Computed values

Formula, Symmetry, Theory, Result
orthorhombic yttrium gold selenide Y3AuSe2, "Immm, orthorhombic", r2SCAN+rVV10, closest Y–Au contact distance 2.87 Å; closest Y–Se contact distance 2.91 Å
trigonal cesium copper aluminum bromide CsCuAl2Br8, "P-3, trigonal", r2SCAN+rVV10, electron effective mass in the ab plane 0.38 mₑ; electron effective mass along c 0.36 mₑ
CaLaAgS3, Cmcm, r2SCAN + spin-orbit coupling, magnitude of the valence-band spin splitting 0.00 meV; linear-in-k valence-band spin-splitting parameter 0.00 eV Å; CB spin splitting 0.00 meV; conduction-band spin-splitting coefficient α 0.00 eV Å
cubic strontium gallium tantalum oxide Sr2GaTaO6, "Fm-3m, cubic", r²SCAN, highest zero-field quadrupole resonance frequency of the O nuclei 0.629 MHz
tetragonal rubidium sodium holmium fluoride Rb2NaHoF6, "I4/m, tetragonal", r²SCAN, unsigned quadrupole coupling constant (QCC) of Na 0.116 MHz; highest zero-field quadrupole resonance frequency of the Na nuclei 0.058 MHz
orthorhombic strontium scandium oxide SrSc4O6, "Cmcm, orthorhombic", r²SCAN, elastic constant C44 67.2 GPa; elastic constant C55 81.5 GPa; elastic constant C66 114 GPa
hexagonal AuC2GeSc4, "P-6m2, hexagonal", r²SCAN, ρλ product along the least favorable axis 228 ×10⁻¹⁶ Ω m²; current spin polarisation P -4 %
orthorhombic bismuth nickel oxide Bi2NiO6, "Pnnm, orthorhombic", r2SCAN+U, mean atoms-in-molecules (AIM) basin volume for Bi 13.3 Å³; mean atoms-in-molecules (AIM) basin volume for Ni 8.5 Å³; mean atoms-in-molecules (AIM) basin volume for O 13.9 Å³
cubic MnCo4In intermetallic, "F-43m, cubic", r²SCAN, E_form 0.00 eV atom⁻¹
LaCu11Ga, C2/m, r²SCAN, mean Bader effective charge Q_B of La 1.53 e; mean Bader effective charge Q_B of Cu -0.14 e; mean Bader effective charge Q_B of Ga 0.04 e
Li6Zr2O7, C2/c, r²SCAN, effective electron mass along a* 0.67 mₑ; m_e* along b 1.2 mₑ; electron effective mass along c 1.6 mₑ
monoclinic As3GeNa, "P21/m, monoclinic", r2SCAN+rVV10, unsigned quadrupole coupling constant (QCC) of Ge 50.0 MHz; highest zero-field quadrupole resonance frequency of the Ge nuclei 8.33 MHz
triclinic C16H10Br2F4N6O2, "P-1, triclinic", r2SCAN+rVV10, mean Bader effective charge Q_B of C 0.64 e; mean Bader effective charge Q_B of H 0.27 e; mean Bader effective charge Q_B of O -1.25 e; mean Bader effective charge Q_B of N -1.30 e; mean Bader effective charge Q_B of Br 0.06 e; mean Bader effective charge Q_B of F -0.68 e
Cs3Pt2O4, Cmcm, r²SCAN, magnetic moment per atom 0.00 μ_B/atom
monoclinic Sr3Mg7Pt4 intermetallic, "C2/m, monoclinic", r²SCAN, bare conduction-electron plasma energy E_p 3.70 eV; minimum Drude plasma frequency over polarization directions 3.30 eV; lowest plasmon energy 7.57 eV; localised surface plasmon Q factor (−ε_1/ε_2) for 633 nm light 0.77; fraction of incident sunlight absorbed by an opaque specimen 33 %; light transmittance τ_v of a 10 nm layer 34 %
triclinic F19Mn12O5, "P1, triclinic", r2SCAN+U, closest Mn–O contact distance 1.87 Å; closest Mn–F contact distance 1.93 Å